| Formula | Space group | System | Method | Remark | Result |
|---|---|---|---|---|---|
| In-Ga-O in the amorphous phase (In:Ga at. ratio 2:1) | - | O atom (neighbours Ga at 1.93 Å (which has 5 O), In at 2.27 Å (5 O), In at 2.28 Å (7 O), In at 2.34 Å (6 O); H at 1.87 Å; 1.87 Å from the defect) at interstitial H (charge 0; as H on metal; nearest metals In at 2.1 Å, Ga at 2.7 Å, In at 2.8 Å, In at 3.2 Å and Ga at 3.2 Å) | LAK on r2SCAN geometries | a learned potential made the glass; the structure isn't a minimum in HSE06; this form is never the stable one in HSE06 | site-projected s spin magnetisation (PAW sphere) 0.013 electrons; p-electron spin moment of the atom within its PAW sphere 0.230 electrons |
| α-cristobalite SiO₂(101) slab bearing 4.9 single silanols (≡Si-OH) per square nanometer of surface | - | gain peak (mostly the O-H stretch of weakly hydrogen-bonded OH bonded to Si; the higher in wavenumber of 2 such) in the infrared difference spectrum (after less before, reacting groups only, field normal to the surface, 20 cm-1 line width) of the step O-H* + Si(nPr)Cl3 → O-Si(nPr)Cl2* + HCl, 1.6 nm² cell | r2SCAN+rVV10 | not checked against measurements; the product may have lower forms | increase in infrared intensity per cell (equivalent single line of the same height) 48 km/mol |
| dissociation of adsorbed SiH₂Cl₂ into adsorbed SiH₂Cl and an adsorbed Cl atom on Si-terminated PtSi(011) (axes b < a < c) | - | - | rev-vdW-DF2 | not checked against measurements | reaction energy with each species adsorbed separately -1.33 eV |
| tetragonal ZrSiO₄ (zirconium silicate) | I4₁/amd | Y_Zr | DD-RSH-CAM | a lower state may be missing; a charge may not be stable; the carriers may be the host's own; this method missed its lab check | (0/+) donor level above the valence band 1.37 eV; donor ionization energy (0/+) 6.61 eV |
| gaseous BF3(NH2Me) | - | - | PBE0-D3(BJ) | - | R(B-F), central atom-ligand 1.373 Å; R(B-N), central atom-ligand 1.655 Å; IAO net atomic charge on the central boron atom 0.89 e; central-atom B charge from Bader charge analysis 2.44 e |
| a-InGaZnO (In:Ga:Zn = 4:1:1) | - | Zn atom (bonded to 4 O; to 5 O without the defect; 2.49 Å from the defect) at an O vacancy (charge +2; the missing O was bonded to 1 In, 1 Ga and 2 Zn; nearest metals In at 2.3 Å, Zn at 2.4 Å, Zn at 2.5 Å, Ga at 3.1 Å and Zn at 3.2 Å) | HSE06 on r2SCAN geometries | such values missed their lab check; a learned potential made the glass; includes a lasting rearrangement of the glass | C_Q(⁶⁷Zn) -19.3 MHz |
| Os2Al3-type Os2Al3(110) with a flat, clean surface | - | primitive surface cell | r²SCAN | - | Δd12 0.5 % |
| the gas-phase dissociation BBr3(py)⁺ → BBr2(py)⁺ + Br | - | py: pyridine | ωB97M-V//ωB97X-D3(BJ) | not checked against measurements | dissociation energy (T = 0 K) 0.29 eV |
| F_O in amorphous In-Ga-Zn-O (In:Ga:Zn = 4:2:3) | - | mean over sites | HISS | a learned potential made the glass; not checked against measurements; some of its traps are shallow in r2SCAN, and may ionise in a larger cell | (−/+) transition level below the conduction band -0.50 eV |
| pristine surface of amorphous Al₂O₃ | - | - | r2SCAN ΔSCF on r2SCAN+rVV10 geometries | one small patch, and a learned potential made the glass | O 1s binding energy (interior line, about 4 Å deep, referenced to the vacuum level, calibrated to one measured line) 536.87 eV |
| SiHN(CH₃)₂* fragmentation step giving N(CH₃)₂* + SiH* on an Mo(321) slab | - | - | harmonic transition-state theory on RPBE//rev-vdW-DF2 | further bonds break past the saddle | 200 °C forward rate constant, log10(k/s⁻¹) 10.8; 300 °C forward rate constant, log10(k/s⁻¹) 11.2; 400 °C forward rate constant, log10(k/s⁻¹) 11.5; log10(k_rev/s⁻¹) at 300 °C, per site at unit coverages 3.4 |
| one Na atom on freestanding single-layer graphene hosting a DV(555-777) defect | - | where it lands | r2SCAN+rVV10 | this method missed its lab check | perpendicular distance from the mid-plane of the sheet 2.05 Å |